Relaxed structures from a DFT study of the reaction Ti(CH3)Cl3* → Ti(CH3)Cl2* + Cl* on Al-terminated Al3Ti(110) precovered with 17.1 H per nm²

They can include metastable forms and reference structures, such as a clean host or a free molecule. Learned potentials proposed many of the starting structures, and made any amorphous part.

A slab (Al66H24Ti18), relaxed in rev-vdW-DF2 with the first 48 atoms held:
108
Lattice="10.842 0 0 -2.7105 12.9145 0 0 0 27.5" pbc="T T F"
Al 1.355 2.152 6
Al 4.066 2.152 6
Al 6.776 2.152 6
Al 9.487 2.152 6
Al -1.355 6.457 6
Al 1.355 6.457 6
Al 4.066 6.457 6
Al 6.776 6.457 6
Al -1.355 10.762 6
Al 1.355 10.762 6
Al 4.066 10.762 6
Al 6.776 10.762 6
Al 0 0 7.355
Ti 2.711 0 7.355
Al 5.421 0 7.355
Ti 8.132 0 7.355
Ti 0 4.305 7.355
Al 2.71 4.305 7.355
Ti 5.421 4.305 7.355
Al 8.132 4.305 7.355
Al 0 8.61 7.355
Ti 2.711 8.61 7.355
Al 5.421 8.61 7.355
Ti 8.131 8.61 7.355
Al 1.355 2.152 8.71
Al 4.066 2.152 8.71
Al 6.776 2.152 8.71
Al 9.487 2.152 8.71
Al -1.355 6.457 8.71
Al 1.355 6.457 8.71
Al 4.066 6.457 8.71
Al 6.776 6.457 8.71
Al -1.355 10.762 8.71
Al 1.355 10.762 8.71
Al 4.066 10.762 8.71
Al 6.776 10.762 8.71
Ti 0 0 10.066
Al 2.711 0 10.066
Ti 5.421 0 10.066
Al 8.132 0 10.066
Al 0 4.305 10.066
Ti 2.71 4.305 10.066
Al 5.421 4.305 10.066
Ti 8.132 4.305 10.066
Ti 0 8.61 10.066
Al 2.711 8.61 10.066
Ti 5.421 8.61 10.066
Al 8.131 8.61 10.066
Al 1.32 2.139 11.435
Al 4.03 2.174 11.421
Al 9.43 2.185 11.434
Al 1.346 6.447 11.443
Al 6.767 6.435 11.413
Al 4.063 6.471 11.406
Al 9.479 6.469 11.422
Al -1.374 10.728 11.449
Al 1.339 10.755 11.449
Al 4.054 10.754 11.425
Al 6.728 2.149 11.465
Al 6.765 10.78 11.47
Al 5.335 0.075 12.703
Al 2.697 4.184 12.69
Al 8.122 4.249 12.691
Al -0.043 8.597 12.685
Al 5.344 8.652 12.671
Al 10.767 0.127 12.774
Ti 5.41 4.314 12.804
Ti 0.006 4.355 12.848
Ti 2.664 8.585 12.771
Ti 8.047 8.571 12.814
Ti 8.069 0.001 12.897
Ti -0.061 12.888 12.896
H 3.863 12.217 13.837
H 3.952 4.884 13.875
H 6.628 8.042 13.923
H -1.507 12.174 13.871
H 9.429 4.878 13.986
Al 9.496 2.189 14.137
Al 4.066 2.089 14.157
Al 1.347 2.289 14.156
Al 6.745 2.409 14.241
Al 6.632 6.219 14.214
Al 1.239 6.595 14.201
Al 3.918 6.704 14.221
Al 9.318 6.708 14.235
Al 1.166 10.597 14.184
Al 6.578 10.756 14.174
Al -1.619 10.379 14.289
Al 3.816 10.372 14.275
H 7.738 0.925 14.402
H 0.869 4.888 14.389
H 0.65 12.22 14.437
H 2.458 0.853 14.457
H 5.917 12.313 14.52
H 5.767 3.983 14.565
H 2.922 8.658 14.572
H 8.545 8.657 14.585
H 5.442 1.689 15.249
H 2.84 2.822 15.187
H 8.224 2.846 15.22
H 7.963 6.091 15.345
H 2.611 6.167 15.318
H 5.266 6.853 15.321
H -0.18 6.954 15.328
H -0.244 10.206 15.332
H 5.224 10.196 15.297
H 2.516 10.998 15.325
H 7.921 11.056 15.321
